First-principles data

At the r2SCAN meta-GGA level, C2Sc2Ta [#15] shows a modulus of rigidity (G) of 114 GPa, an elastic modulus of 272 GPa, a negative ratio of transverse to axial strain of 0.20, a ρ of 6.73 g cm⁻³, a bulk modulus of 147 GPa and a universal anisotropy index A^U of 0.25. At the r2SCAN+rVV10 shifted to the HSE06 gap level, As2Ba2Zn [#36] shows a refractive index n along [100] at λ = 589 nm of 3.51, a RI at 589 nm (along b) of 3.58 and a refractive index along the c axis at 589 nm of 3.51.